DFT results

In incorporated on the Hf sublattice (In(Hf)) (site 2 of 4) in Hf₄SSeTe₆ (space group Pm, #6) (25% In) was studied in r2SCAN+D3(BJ), where its length of lattice vector a equals 6.613 Å, its lattice parameter b equals 3.884 Å, its ⟨dNN⟩ (dopant site, 6-fold coordination) equals 2.926 Å and its relative change in volume per atom equals 2.434 %.
Nb₃Mo₃AgAl (space group R3, #146) was studied in PET-MAD-S 1.6 (machine-learned potential), where its VRH shear modulus G equals 94.62 GPa, its Young's modulus E in the Hill approximation equals 237.8 GPa, its C11 equals 286.0 GPa, its C12 equals 99.14 GPa, its C13 equals 103.6 GPa and its C33 equals 279.4 GPa.
Within r²SCAN, the (110) surface of Pb₅S₃Se₂ (space group I4/mmm, #139) (6.0 Å film) is found to have an electron affinity of 2.69 eV.
A neutral Ga-on-Fe antisite in Mg2FeGa3 (space group P63/mmc) (36-atom cell, from the pure elements) was studied in HSE06 (remark: doubtful: it includes the strain energy of another functional's geometry), where its formation enthalpy equals 0.17 eV.
The (101) surface of NaPoSe₂ (space group I4₁/amd, #141) (10.7 Å film) was studied in r2SCAN+SOC, where its computed Eg equals 0.00 eV.
Within PBEsol, the (11-20) surface of IrRh2Pt (space group R-3m) (5.4 Å film) is found to have a density of states within about 0.2 eV of the Fermi energy of 1.940 states/eV per atom.
Within HSE06, neutral antisite Cd on the Zn sublattice (Cd(Zn)) (next to 4 S) in Cd₅Zn₂S₆Se (space group R3m, #160) (42-atom cell) is found to have a mean radial shift ⟨Δr⟩ of the defect's first neighbours (negative if inward) of 0.146 Å and a maximum host-atom displacement of 0.150 Å.
Within HSEsol, a neutral missing Cr atom (v(Cr)) in Ti₃Cr₂C₂N₃ (space group R3̄m, #166) (40-atom cell) is found to have a net spin magnetic moment per cell of 18.22 Bohr magnetons and a maximum site-projected spin moment of 2.536 Bohr magnetons.
Within r2SCAN+rVV10, the (101̄0) surface of CoIn (space group P6/mmm, #191) (10.4 Å film) (remark: doubtful: it includes the strain energy of another functional's geometry) is found to have a surface energy σ of 1.51 J m⁻².
Within GAM, Zr incorporated on the Ni sublattice (Zr(Ni)) in spinel nickel germanate (1 in 8) (remark: doubtful: it includes the strain energy of another functional's geometry) is found to have a substitutional energy of -4.94 eV.
Within PET-OMat-S (machine-learned potential), Li2CaI4 (space group C2/m) is found to have a ΔHf of -1.50 eV per atom.
Within LDA, Fe₂Al₃Si (space group Fd3̄m, #227) is found to have a density of states within about 0.4 eV of the Fermi energy of 0.586 states/eV per atom.